compound & case & functional & remark & result \\
\hline
bare θ-TaN(0001), ending in Ta & F atom (in F4Mo; bonded to Mo, and to Ta of the surface; one of 2 alike) of reacted MoF6 (split into F4Mo (on Ta) and 2 × F (on Ta)), at a coverage of 1.12/nm² & r²SCAN ΔSCF on r²SCAN+rVV10 geometries & its lab check passed, but had no case like this; the surface is metastable, as it has a lower form; other products may be lower & core-level F 1s binding energy (from the Fermi level, calibrated to one measured line) 685.00 eV \\
adsorbate-free Cu (100) facet & F atom (bonded to 2 Cu of the surface; one of 2 alike) of reacted XeF2 (split into Xe (on Cu) and 2 × F (on Cu)), at a coverage of 0.99/nm² & r²SCAN ΔSCF on r²SCAN+rVV10 geometries & its lab check passed, but had no case like this; other products may be lower & core-level F 1s binding energy (from the Fermi level, calibrated to one measured line) 682.85 eV \\
β-Si3N4(0001) with 6.0 OH and 6.0 NH per nm² & F atom (bonded to B; accepting an H bond from N; one of 2 alike) of intact adsorbed BF3, coverage 0.67 per nm² & r²SCAN ΔSCF on r²SCAN+rVV10 geometries & its lab check passed, but had no case like this; the surface is metastable, as it has a lower form; a bond of the surface opens & core-level F 1s binding energy (from the vacuum level of the adsorbate-free surface, calibrated to one measured line) 690.66 eV \\
bare GaAs(110) surface & F atom (bonded to C; F-C 1.40 Å; one of 2 alike) of intact adsorbed hexafluorobutadiene, at a coverage of 0.74/nm² & HSE06 ΔSCF on r²SCAN+rVV10 geometries & its lab check passed, but had no case like this & core-level F 1s binding energy (from the vacuum level of the adsorbate-free surface, calibrated to one measured line) 690.80 eV \\
fluorinated wurtzite ZnO(10-10), with 11.9 F per nm² & surface F atom (bonded to 3 Zn; 3.0 Å below the adsorbate-free surface's top heavy atom; one of 2 alike) beside reacted BCl3 (split into BCl2 (on O) and Cl (on Zn)), coverage 0.75 per nm² & r²SCAN ΔSCF on r²SCAN+rVV10 geometries & its lab check passed, but had no case like this; the surface is metastable, as it has a lower form; other products may be lower & core-level F 1s binding energy (from the vacuum level of the adsorbate-free surface, calibrated to one measured line) 691.11 eV \\
clean m-HfO$_2$(001) & F atom (in F4Mo; bonded to Mo, and to 2 Hf of the surface) of reacted MoF6 (split into F4Mo (on Hf and O) and 2 × F (on Hf)), at a coverage of 0.95/nm² & r²SCAN ΔSCF on r²SCAN+rVV10 geometries & its lab check passed, but had no case like this; the surface is metastable, as it has a lower form; other products may be lower & core-level F 1s binding energy (from the vacuum level of the adsorbate-free surface, calibrated to one measured line) 691.57 eV \\
Si(100)-(2×1):F with F–Si–Si–F dimers & surface F atom (bonded to Si, and to Zr of the adsorbate; level with the adsorbate-free surface's top heavy atom) beside reacted ZrCp(NMe2)3 (split into C9H17FN2Zr (with F from the slab, on F) and C2H6N (on Si)), at a coverage of 0.85/nm² & HSE06 ΔSCF on r²SCAN+rVV10 geometries & its lab check passed, but had no case like this; other products may be lower & core-level F 1s binding energy (from the vacuum level of the adsorbate-free surface, calibrated to one measured line) 691.95 eV \\
bare hexagonal La$_2$O$_3$(0001) surface & F atom (bonded to Mo, and to La of the surface) of intact adsorbed MoF6, at a coverage of 0.83/nm² & r²SCAN ΔSCF on r²SCAN+rVV10 geometries & its lab check passed, but had no case like this; partly dissociated, with a bond stretched by over 18%; at best metastable, as a reacted form is lower; a bond of the surface opens; a little less sure, as it converged slowly & core-level F 1s binding energy (from the vacuum level of the adsorbate-free surface, calibrated to one measured line) 689.22 eV \\
amorphous Al2O3 on amorphous InGaZnO4 & added F atom (bonded to 1 Al at 1.74 Å and 1 Ga at 1.93 Å with an angle of 112°; 1.0 Å into the amorphous Al2O3 from the interface) at an O vacancy with added 2 F (charge 0; 2.4 Å into the amorphous Al2O3 from the interface) in a stack & HSE06 ΔSCF & atoms' shifts narrowly missed their lab check; one small model of the interface & core-level F 1s binding energy (on a scale that puts the mean O 1s line of the amorphous Al2O3 at 531 eV, calibrated to one measured line of each element) 686.75 eV \\
Cl/Si$_{0.5}$Ge$_{0.5}$(100)-(2×1) with two Cl per dimer, one on each atom & F atom (bonded to Si of the surface) of reacted XeF2 (split into Xe (with no bond to the surface), F (on Ge and Si) and F (on Si)), at a coverage of 0.82/nm² & r²SCAN ΔSCF on r²SCAN+rVV10 geometries & its lab check passed, but had no case like this; one random arrangement of the alloy; other products may be lower & core-level F 1s binding energy (from the vacuum level of the adsorbate-free surface, calibrated to one measured line) 690.75 eV \\
AlN(0001) surface with three F atoms per four surface Al atoms & surface F atom (bonded to Al, and to Al of the adsorbate; 0.1 Å below the adsorbate-free surface's top heavy atom; one of 2 alike) beside intact adsorbed AlCl3, at a coverage of 1.00/nm² & r²SCAN ΔSCF on r²SCAN+rVV10 geometries & its lab check passed, but had no case like this; the slab has an unscreened polarization field; partly dissociated, with a bond stretched by over 18%; the slab's own field lowers the top's lines by roughly 0.55 eV against the substrate's; at best metastable, as a reacted form is lower; a bond of the surface opens & core-level F 1s binding energy (from the vacuum level of the adsorbate-free surface, calibrated to one measured line) 693.55 eV \\
clean rutile-TiO$_2$(110) slab & F atom (in C5HF6O2; bonded to C; one of 6 alike) of reacted hexafluoroacetylacetone (enol) (split into C5HF6O2 (on Ti) and H (on O)), at a coverage of 0.87/nm² & HSE06 ΔSCF on r²SCAN+rVV10 geometries & its lab check passed, but had no case like this; other products may be lower & core-level F 1s binding energy (from the vacuum level of the adsorbate-free surface, calibrated to one measured line) 693.72 eV \\